Compound	Symmetry	Case	Theory	Result
CdMg2O3	P-3m1	-	an optimally tuned hybrid (PBE-based)	tuned share of exact exchange at short range 32.7 %; spread of the Wannier function that it's tuned on 1.00 Å²
CuS8Zr4(0001) surface	P3m1	-	the study of adsorption in HSE06+D4 (starting from r2SCAN's structures)	adsorption energy of H by HSE06+D4 0.82 eV; adsorption energy of N by HSE06+D4 0.34 eV; adsorption energy of H less that of N by HSE06+D4 0.478 eV
Nb16S	P4/mmm	non-spin-polarized	r2SCAN meta-GGA	energy of formation -0.03 eV/atom
Al3CTa5	P63/mcm	F_i defect	r2SCAN meta-GGA	binding energy of one added F atom 0.58 eV; volume that one added F atom takes up 10.1 Å³; change of the cell's net moment with one F atom added 0.00 μB